Simulation summary

## VSi2 (space group P6222), N migration by the interstitial mechanism
r2SCAN+rVV10 on rescaled r2SCAN geometries results
remark: not checked against measurements; by separate channels that join only at a higher energy
migration barrier for diffusion within the (001) plane (without zero-point energy): 0.79 eV
migration barrier for diffusion within the (001) plane (with zero-point energy from r2SCAN): 0.75 eV

## hexagonal titanium (space group No. 194), Ar diffusing interstitially
RPBE on rescaled r2SCAN geometries results
remark: not checked against measurements
migration barrier for diffusion within the (001) plane (without zero-point energy): 0.75 eV
migration barrier for diffusion within the (001) plane (with zero-point energy from r2SCAN): 0.73 eV

## WSi2 (space group I4/mmm), C migration by the interstitial mechanism
r2SCAN meta-GGA results
remark: not checked against measurements
migration barrier for diffusion within the (001) plane (without zero-point energy): 0.81 eV
migration barrier for diffusion within the (001) plane (with zero-point energy): 0.77 eV

## TaSi2 (space group P6222), Cl migration by the interstitial mechanism
r2SCAN meta-GGA results
remark: not checked against measurements
migration barrier for diffusion within the (001) plane (without zero-point energy): 0.77 eV
migration barrier for diffusion within the (001) plane (with zero-point energy): 0.76 eV

## TiB2 (space group P6/mmm), N migration by the interstitial mechanism
r2SCAN+rVV10 on rescaled r2SCAN geometries results
remark: not checked against measurements; one hop wasn't confirmed by a DFT saddle, so a barrier may be higher; reaching this path from the most stable site may cost more
migration barrier for diffusion within the (001) plane (without zero-point energy): 0.36 eV
migration barrier for diffusion within the (001) plane (with zero-point energy from r2SCAN): 0.33 eV

## hexagonal vanadium aluminium carbide (space group No. 194), Cl diffusing interstitially
RPBE on rescaled r2SCAN geometries results
remark: not checked against measurements
migration barrier for diffusion within the (001) plane (without zero-point energy): 1.68 eV
migration barrier for diffusion within the (001) plane (with zero-point energy from r2SCAN): 1.67 eV

## TiAl3 (space group I4/mmm), He migration by the interstitial mechanism
RPBE on rescaled r2SCAN geometries results
remark: not checked against measurements
migration barrier for diffusion within the (001) plane (without zero-point energy): 0.63 eV
migration barrier for diffusion within the (001) plane (with zero-point energy from r2SCAN): 0.58 eV